DFT results

formula	space group	theory	formation enthalpy [eV per atom]
Ni2HfGa	Fm-3m	B3LYP	-0.55